Computed values

HSE06 gives Ir substituting for Ag in L12 Pt3Ag (Pm-3m) (1 in 8) a substitution energy of 0.28 eV.